DFT (r2SCAN) run on ordered Mg2.5Zn6.5Pt10Sn in I4, #79, closely spaced dopants finished: shortest distance between the two Sn atoms = 3.603 Å
DFT (r2SCAN) run on SnCd9Se8 in Cm, #8, pair arrangement: intermediate finished: shortest distance between the two Sn atoms = 6.950 Å